When the gas-phase reaction TePh2 → TePh + Ph is calculated with a collision-limit estimate on ωB97M-V//PBE0-D3(BJ) (remark: not checked against measurements), the log10 of an upper bound on the high-pressure rate constant in s⁻¹ (200 °C) is -10.0, the log10 of an upper bound on the high-pressure rate constant in s⁻¹ (300 °C) is -4.9 and the log10 of an upper bound on the high-pressure rate constant in s⁻¹ (400 °C) is -1.3. When the gas-phase reaction Ni(triaz)2 → Ni(triaz) + triaz (triaz: 1,3-diisopropyltriazenido) is calculated with a collision-limit estimate on PBE0-D3(BJ) (remark: not checked against measurements; a ground state's spin is unsure), the log10 of an upper bound on the high-pressure rate constant in s⁻¹ (200 °C) is -12.5, the log10 of an upper bound on the high-pressure rate constant in s⁻¹ (300 °C) is -6.4 and the log10 of an upper bound on the high-pressure rate constant in s⁻¹ (400 °C) is -2.2. When the gas-phase reaction Ti(iPr)4 → Ti(iPr)3 + iPr is calculated with a collision-limit estimate on r²SCAN-D4//PBE0-D3(BJ) (remark: not checked against measurements), the log10 of an upper bound on the high-pressure rate constant in s⁻¹ (200 °C) is -5.3, the log10 of an upper bound on the high-pressure rate constant in s⁻¹ (300 °C) is -0.9 and the log10 of an upper bound on the high-pressure rate constant in s⁻¹ (400 °C) is 2.2. We ran a collision-limit estimate on ωB97M(2)//PBE0-D3(BJ) on the gas-phase reaction NbCl4(OiPr) → NbCl4 + OiPr (remark: not checked against measurements) and found that its log10 of an upper bound on the high-pressure rate constant in s⁻¹ (200 °C) is -18.2, its log10 of an upper bound on the high-pressure rate constant in s⁻¹ (300 °C) is -11.6 and its log10 of an upper bound on the high-pressure rate constant in s⁻¹ (400 °C) is -6.9. We ran a collision-limit estimate on CCSD(T)//PBE0-D3(BJ) on the gas-phase reaction [GaMe2(OMe)]2 → 2 GaMe2(OMe) (remark: not checked against measurements) and found that its log10 of an upper bound on the high-pressure rate constant in s⁻¹ (200 °C) is -1.2, its log10 of an upper bound on the high-pressure rate constant in s⁻¹ (300 °C) is 2.4 and its log10 of an upper bound on the high-pressure rate constant in s⁻¹ (400 °C) is 4.9. We ran a collision-limit estimate on r²SCAN-D4//PBE0-D3(BJ) on the gas-phase reaction La(hfac)3 → La(hfac)2 + hfac (hfac: hexafluoroacetylacetonato) (remark: not checked against measurements) and found that its log10 of an upper bound on the high-pressure rate constant in s⁻¹ (200 °C) is -26.6, its log10 of an upper bound on the high-pressure rate constant in s⁻¹ (300 °C) is -18.2 and its log10 of an upper bound on the high-pressure rate constant in s⁻¹ (400 °C) is -12.3. We ran a collision-limit estimate on PBE0-D3(BJ) on the gas-phase reaction Ta(NEt)(NH2)3 → Ta(NEt)(NH2)2 + NH2 (remark: not checked against measurements) and found that its log10 of an upper bound on the high-pressure rate constant in s⁻¹ (200 °C) is -27.7, its log10 of an upper bound on the high-pressure rate constant in s⁻¹ (300 °C) is -19.8 and its log10 of an upper bound on the high-pressure rate constant in s⁻¹ (400 °C) is -14.3. We ran a collision-limit estimate on ωB97M-V//PBE0-D3(BJ) on the gas-phase reaction TeMe(NCO) → TeMe + NCO (remark: not checked against measurements; spin-orbit coupling is treated only roughly) and found that its log10 of an upper bound on the high-pressure rate constant in s⁻¹ (200 °C) is -9.6, its log10 of an upper bound on the high-pressure rate constant in s⁻¹ (300 °C) is -4.9 and its log10 of an upper bound on the high-pressure rate constant in s⁻¹ (400 °C) is -1.5. When the gas-phase reaction Ta(NEt)(OEt)3 → Ta(NEt)(OEt)2 + OEt is calculated with a collision-limit estimate on PBE0-D3(BJ) (remark: not checked against measurements), the log10 of an upper bound on the high-pressure rate constant in s⁻¹ (200 °C) is -29.2, the log10 of an upper bound on the high-pressure rate constant in s⁻¹ (300 °C) is -20.4 and the log10 of an upper bound on the high-pressure rate constant in s⁻¹ (400 °C) is -14.3. When the gas-phase reaction Ni(CO)2 → Ni(CO) + CO is calculated with a collision-limit estimate on ωB97M(2)//PBE0-D3(BJ) (remark: not checked against measurements), the log10 of an upper bound on the high-pressure rate constant in s⁻¹ (200 °C) is -5.7, the log10 of an upper bound on the high-pressure rate constant in s⁻¹ (300 °C) is -1.8 and the log10 of an upper bound on the high-pressure rate constant in s⁻¹ (400 °C) is 0.9. We ran a collision-limit estimate on ωB97M(2)//PBE0-D3(BJ) on the gas-phase reaction AuCl(CNMe) → AuCl + CNMe (CNMe: methyl isocyanide) (remark: not checked against measurements) and found that its log10 of an upper bound on the high-pressure rate constant in s⁻¹ (200 °C) is -11.4, its log10 of an upper bound on the high-pressure rate constant in s⁻¹ (300 °C) is -6.3 and its log10 of an upper bound on the high-pressure rate constant in s⁻¹ (400 °C) is -2.7. When the gas-phase reaction Ta(NtBu)Br3 → Ta(NtBu)Br2 + Br is calculated with a collision-limit estimate on ωB97M-V//PBE0-D3(BJ) (remark: not checked against measurements), the log10 of an upper bound on the high-pressure rate constant in s⁻¹ (200 °C) is -25.9, the log10 of an upper bound on the high-pressure rate constant in s⁻¹ (300 °C) is -18.3 and the log10 of an upper bound on the high-pressure rate constant in s⁻¹ (400 °C) is -13.0. We ran a collision-limit estimate on r²SCAN-D4//PBE0-D3(BJ) on the gas-phase reaction InMe3(NH3) → InMe3 + NH3 (remark: not checked against measurements) and found that its log10 of an upper bound on the high-pressure rate constant in s⁻¹ (200 °C) is 9.9, its log10 of an upper bound on the high-pressure rate constant in s⁻¹ (300 °C) is 11.1 and its log10 of an upper bound on the high-pressure rate constant in s⁻¹ (400 °C) is 11.9. We ran a collision-limit estimate on CCSD(T)//PBE0-D3(BJ) on the gas-phase reaction GeH3(NHtBu) → GeH3 + NHtBu (remark: not checked against measurements) and found that its log10 of an upper bound on the high-pressure rate constant in s⁻¹ (200 °C) is -17.2, its log10 of an upper bound on the high-pressure rate constant in s⁻¹ (300 °C) is -11.0 and its log10 of an upper bound on the high-pressure rate constant in s⁻¹ (400 °C) is -6.5. We ran a collision-limit estimate on ωB97M(2)//PBE0-D3(BJ) on the gas-phase reaction VCl3(NiPr2) → VCl3 + NiPr2 (remark: not checked against measurements) and found that its log10 of an upper bound on the high-pressure rate constant in s⁻¹ (200 °C) is -13.5, its log10 of an upper bound on the high-pressure rate constant in s⁻¹ (300 °C) is -7.6 and its log10 of an upper bound on the high-pressure rate constant in s⁻¹ (400 °C) is -3.5. We ran a collision-limit estimate on ωB97M(2)//PBE0-D3(BJ) on the gas-phase reaction [TaCl5]2 → 2 TaCl5 (remark: not checked against measurements) and found that its log10 of an upper bound on the high-pressure rate constant in s⁻¹ (200 °C) is 10.8 and its log10 of an upper bound on the high-pressure rate constant in s⁻¹ (300 °C) is 12.2.